Simulation summary

Calculations on the Si_Ga-Sc_Ga complex in wurtzite GaN in P6_3mc, no. 186 (charge +1, atom: Sc with 4 N at 2.04 to 2.12 Å, part of the defect) with PBEsol ΔSCF on r2SCAN geometries (remark: such values missed their lab check, which had only other elements) yield a Sc 2p core-level shift with respect to Sc_Ga in the 0 charge state of 0.54 eV.
Calculations on the Si_Zr-Sc_Zr complex in baddeleyite (ZrO2) (charge -1, atom: Sc with 7 O at 2.06 to 2.33 Å, part of the defect) with r2SCAN ΔSCF (remark: such values missed their lab check, which had only other elements) yield a Sc 2p core-level shift with respect to Sc_Zr in the -1 charge state of -0.01 eV, an initial-state Sc 2p binding-energy shift with respect to the Sc_Zr defect with charge -1 of -0.03 eV and a Sc 2p XPS shift due to final-state effects (referenced to scandium substituting for zirconium in the -1 charge state) of 0.02 eV.
Calculations on F on O's site next to a vacancy of O in cubic Sc2O3 in Ia-3 (charge -3, atom: Sc with 4 O at 2.06 to 2.19 Å and 1 F at 2.53 Å, 2.0 Å from the defect) with HSE06 ΔSCF on r2SCAN geometries (remark: such values missed their lab check, which had only other elements) yield a Sc 2p BE shift referenced to the same crystallographic site in the pristine host of -3.63 eV and a Sc 2p core-level binding energy shift relative to the average over Sc sites in the perfect crystal of -3.66 eV.